DFT results

Formula & System & Theory & Remark & E_vac − EF [eV] \\
\hline
Ge2S3Te & sheet & DFT (LDA) & doubtful & 5.42 \\